{"compound": "Pca2_1 ZrO2 (100) slab in vacuum (6 cation layers)", "system": "c is the polar axis, 1×2 cell, bare, 1 Mg substituting Zr plus 1 missing O per 51 Å² cell, in the film's middle layers", "method": "r²SCAN+rVV10", "remark": "not checked against measurements; the doped film is only metastable", "layer-resolved mean bond-vector change on doping, cation layer 1 from either surface, face-averaged [angstrom]": 0.17, "layer-resolved mean bond-vector change on doping, cation layer 2 from either surface, face-averaged [angstrom]": 0.22, "layer-resolved mean bond-vector change on doping, cation layer 3 from either surface, face-averaged [angstrom]": 0.21}
{"compound": "the gas-phase reaction [AlMe2(OAc)]2 → 2 AlMe2(OAc)", "method": "a collision-limit estimate on CCSD(T)//PBE0-D3(BJ)", "remark": "not checked against measurements", "upper-bound log10 k(p→∞) at 200 °C, with k in s⁻¹": 5.4, "upper-bound log10 k(p→∞) at 300 °C, with k in s⁻¹": 7.7, "upper-bound log10 k(p→∞) at 400 °C, with k in s⁻¹": 9.3}
{"compound": "Al(CH3)3Cl* → Al(CH3)3* + Cl* step on the (101) face of Al/Cu-terminated θ-CuAl2", "method": "harmonic transition-state theory on optB88-vdW//rev-vdW-DF2", "remark": "the same calculation in rev-vdW-DF2 missed its lab check on barriers; only an estimate, as no saddle converged", "log10 of the forward rate constant in s⁻¹ at 200 °C": 11.9, "log10 of the forward rate constant in s⁻¹ at 300 °C": 12.1, "log10 of the forward rate constant in s⁻¹ at 400 °C": 12.3, "log10 of the reverse rate constant in s⁻¹ at 300 °C, per site at unit coverages": 10.6}
{"compound": "HfB2", "space_group": "P6/mmm", "system": "Re interstitial migration", "method": "PBEsol on r²SCAN geometries", "remark": "not checked against measurements; may not be converged with the cell's size", "formation energy of the highest transition state for Re migration, referenced to bulk Re [eV]": 14.98}
{"compound": "carbon-doped 2H-MoS2 (P63/mmc) at a doping level of 7.7×10²⁰ atoms/cm³ (2.08% S-site substitution)", "system": "layered bulk, periodic dopants (q = 0), undoped r2SCAN+rVV10 cell, w/o SOC", "method": "LAK on r²SCAN+rVV10 geometries", "remark": "not checked against measurements; one dopant per cell can't show mixed charge states", "host-band free-carrier count per dopant": 0.00}
{"compound": "amorphous In-Ga-Zn oxide (In:Ga:Zn = 1:1:4)", "system": "Zn atom (bonded to 4 O; 2.86 Å from the defect) at an O vacancy with one H 4.2 Å away (charge -1; as H on metal; the missing O was bonded to 4 Zn; the metals nearest to the vacant site are Zn at 1.5 Å, Zn at 1.7 Å, In at 2.1 Å, Zn at 2.7 Å and Zn at 3.3 Å)", "method": "r2SCAN", "remark": "such values missed their lab check; a learned potential made the glass; it may ionize in a larger cell; metals trap two of the electrons, and in HSE06 such forms are almost never as stable as charge +1; the sign means little, as η is near 1", "C_Q (e²qQ/h) of ⁶⁷Zn [MHz]": 23.8, "quadrupole asymmetry parameter η": 0.93}
{"compound": "the reactant complex of the gas-phase abstraction Ti(CH3)2Cp2 + H → Ti(CH2)(CH3)Cp2 + H2", "system": "doublet", "method": "ωB97M-V//ωB97X-D3(BJ)", "remark": "not checked against measurements", "298 K enthalpy referenced to the isolated reactants [kJ/mol]": 0.5}
{"compound": "bixbyite In2O3", "space_group": "Ia-3", "system": "complex of the O self-interstitial and a Sn substitutional on In, charge 0, spin 1/2, on the In site with 6 O at a mean 2.19 Å, about C1 symmetry, nucleus: O with 4 In at 2.08 to 2.25 Å, 2.52 Å from the atom with the most spin", "method": "HSE06", "remark": "this charge is never the stable one", "¹⁷O principal hyperfine coupling constant (smallest in magnitude) [MHz]": -1.53, "¹⁷O A-tensor eigenvalue of intermediate magnitude [MHz]": -1.77, "¹⁷O A-tensor eigenvalue of largest magnitude [MHz]": -16.3, "core spin-polarisation contribution to A_iso(¹⁷O) [MHz]": 3.76}
{"compound": "HfN", "space_group": "Fm-3m", "system": "carbon trapped by the hafnium vacancy, C with 1 N in its coordination shell, host N pushed out of the lattice sites", "method": "r2SCAN", "minimum C-N distance [angstrom]": 1.36, "d(C–V_N) with the vacancy at the nearest ideal N site [angstrom]": 0.40, "distance from C to the nearest Hf vacancy [angstrom]": 2.7}
{"compound": "OH on GaN(10-10) with every surface Ga bonded to one F and every surface N bonded to one H", "system": "molecular adsorbate, areal density 1.01 nm⁻²", "method": "r²SCAN+rVV10", "remark": "a bond of the surface opens", "net QTAIM charge of the adsorbate [e]": -0.59, "E_vac(after adsorption) − E_vac(before adsorption) [eV]": -0.20, "absolute Hirshfeld spin moment of the adsorbate [μB]": 0.12}
{"compound": "Be-doped GaSb (F-43m, 2.7×10²⁰ cm⁻³, 1.56% of Ga sites substituted)", "system": "regular array of uncharged dopant atoms, r2SCAN+rVV10-optimized cell of the undoped host, spin-orbit effects omitted", "method": "LAK on r²SCAN geometries", "remark": "not checked against measurements", "theoretical host E_g without dopants [eV]": 0.761}
{"compound": "C", "space_group": "Fd-3m", "system": "H_i at the 90° Shockley partial, Burgers vector 1/6⟨112⟩, line along ⟨110⟩, glide plane (111), core structure: glide set, with the double-period reconstruction, one defect per 10.1 Å of line", "method": "r2SCAN", "remark": "this method missed its lab check in Si", "binding energy to the dislocation (positive = attractive) at a Fermi level 0.01 eV above the VBM [eV]": 2.41, "binding energy to the dislocation (positive = attractive) at a Fermi level 3.88 eV above the VBM [eV]": 3.40}
{"compound": "pristine (0001) facet of hexagonal-phase La2O3", "system": "Cl atom (in ClF; bonded to F, and to La of the surface) of reacted ClF3 (split into ClF (on La) and 2 × F (on La)), adsorbed at an areal density of 0.83/nm²", "method": "r²SCAN ΔSCF on r²SCAN+rVV10 geometries", "remark": "not checked against measurements; other products may be lower; a little less sure, as it converged slowly", "Cl 2p3/2 chemical shift referenced to the chlorine atom bonded to 3 F in the free ClF3 molecule [eV]": -7.53, "screening term in ΔE_B(Cl 2p3/2) relative to Cl bound to 3 F in ClF3(g) [eV]": -3.10}
{"compound": "gas-phase ion-pair formation e⁻ + TiCl3(NMe2) → TiCl2(NMe2)⁺ + Cl⁻ + e⁻", "method": "CCSD(T)//ωB97X-D3(BJ)", "remark": "not checked against measurements; some of this molecule's thresholds have a large triples correction", "thermochemical threshold at 0 K [eV]": 8.23}
{"compound": "NbC", "space_group": "Fm-3m", "system": "N interstitial migration", "method": "r2SCAN", "remark": "not checked against measurements; the barrier differs much at the rougher settings that chose the path", "migration barrier for 3D diffusion without ZPE correction [eV]": 1.06, "ZPE-corrected migration barrier for 3D diffusion [eV]": 1.01}
{"compound": "gas-phase dissociative electron attachment e⁻ + PdH(hfac) → PdH⁻ + hfac", "system": "hfac: hexafluoroacetylacetonato", "method": "PBE0-D3(BJ)//ωB97X-D3(BJ)", "remark": "not checked against measurements", "thermochemical threshold at 0 K [eV]": 1.63}